Simulation summary

Q: What does r2SCAN+rVV10 give for w-AlN:(Si,C) with Si substituting 8.33% of cations and C substituting 8.33% of anions (zero pressure, one Al$_{44}$Si$_{4}$C$_{4}$N$_{44}$ SQS)?
A: The average effective coordination number of C is 3.8 and the average bond length of C is 1.883 Å.

Task: estimate the LAK on r2SCAN geometries result for a Ga atom (bonded to 4 O; 2.84 Å from the defect) at interstitial H (charge -1; as a hydroxyl; nearest metals Zn at 2.3 Å, Zn at 2.4 Å, In at 2.5 Å, Ga at 2.6 Å and Ga at 2.8 Å) in a-InGaZnO (In:Ga:Zn = 1:1:2) (remark: such values missed their lab check; a learned potential made the glass; it may ionize in a larger cell; metals trap two of the electrons, and in HSE06 such forms are almost never as stable as charge +1).
Answer: ⁷¹Ga C_Q 16.0 MHz

Task: estimate the PBEsol (partly with r2SCAN force constants) + T-matrix and Boltzmann transport result for cobalt replacing boron in cubic boron nitride (charge state -1, 3 unpaired electrons, free-carrier scattering neglected, defect concentration 1 × 10²⁰ cm⁻³) (remark: the same calculation in r2SCAN missed its lab check on dopants that give free carriers; leaves out scattering by the defect's spin or reorientation).
Answer: mean phonon-defect scattering rate at 3 THz (mass perturbation only) 0.42 ns⁻¹, mean phonon-defect scattering rate at 4 THz (mass perturbation only) 1.6 ns⁻¹, mean phonon-defect scattering rate at 6 THz (mass perturbation only) 16 ns⁻¹, mean phonon-defect scattering rate at 8 THz (mass perturbation only) 170 ns⁻¹, mean phonon-defect scattering rate at 12 THz (mass perturbation only) 130 ns⁻¹ and mean phonon-defect scattering rate at 16 THz (mass perturbation only) 70 ns⁻¹

Q: What does harmonic transition-state theory on r2SCAN+rVV10//rev-vdW-DF2 give for the reaction CH3CH2CHC* → CH3CHCHC* + H* on Si-terminated NbSi2(10-12) (remark: the same calculation in rev-vdW-DF2 missed its lab check on barriers)?
A: The base-10 logarithm of the forward reaction rate constant in s⁻¹ at 200 °C is 3.0, the base-10 logarithm of the forward reaction rate constant in s⁻¹ at 300 °C is 4.7, the base-10 logarithm of the forward reaction rate constant in s⁻¹ at 400 °C is 5.9 and the base-10 logarithm of the per-site reverse rate constant in s⁻¹ at 300 °C and unit coverages is 1.4.